{"compound": "Ag2AuTi", "space_group": "No. 69", "method": "r2SCAN", "lattice constant a [Å]": 5.634, "lattice constant b [Å]": 5.637, "lattice constant c [Å]": 8.627, "density [g/cm³]": 11.16, "mean distance to the nearest neighbour [Å]": 2.817, "mean distance from Au to its 12 nearest neighbours [Å]": 2.897}
{"compound": "As2BeCs4", "space_group": "No. 166", "method": "r2SCAN", "lattice constant a [Å]": 6.212, "lattice constant c [Å]": 27.31, "density [g/cm³]": 3.768, "mean distance to the nearest neighbour [Å]": 2.986}
{"compound": "MgCdSi2As4", "space_group": "I-4", "method": "r2SCAN", "lattice constant a [Å]": 5.913, "lattice constant c [Å]": 10.82, "density [g/cm³]": 4.323, "mean distance to the nearest neighbour [Å]": 2.429}
{"compound": "ordered Zr0.25Ti0.75N", "space_group": "No. 139", "method": "r2SCAN", "lattice constant a [Å]": 4.349, "lattice constant c [Å]": 8.644, "density [g/cm³]": 5.908, "mean distance to the nearest neighbour [Å]": 2.142}
{"compound": "B-type O3Sc2", "space_group": "No. 12", "method": "r2SCAN", "lattice constant a [Å]": 13.24, "lattice constant b [Å]": 3.192, "lattice constant c [Å]": 7.995, "density [g/cm³]": 4.136, "mean distance to the nearest neighbour [Å]": 2.072, "β of the conventional cell [°]": 100.6, "experimental value": "density 4.163 g/cm³ (monoclinic)"}
{"compound": "AtCaCl", "space_group": "No. 129", "method": "HSE06+D3", "lattice constant a [Å]": 4.647, "lattice constant c [Å]": 8.265, "density [g/cm³]": 5.312, "mean distance to the nearest neighbour [Å]": 3.090, "mean distance from Cl to its 4 nearest neighbours [Å]": 2.860}
{"compound": "B3N2P", "space_group": "Imm2", "system": "+3.6% biaxial strain in the (100) plane", "method": "PBEsol", "lattice constant a [Å]": 2.748, "lattice constant b [Å]": 8.699, "lattice constant c [Å]": 4.082, "density [g/cm³]": 3.111, "mean distance to the nearest neighbour [Å]": 1.692, "shortest distance from P to its first shell of neighbours [Å]": 1.870}
{"compound": "HfMoNb2O6", "space_group": "No. 146", "method": "r2SCAN", "remark": "doubtful: two programs disagree under PBEsol", "lattice constant a [Å]": 5.105, "lattice constant c [Å]": 15.79}